- CdMn3Te4 (R3m), +2.4% biaxial strain in the (0001) plane: SevenNet-0 (machine-learned potential) volume 34.0 Å3/atom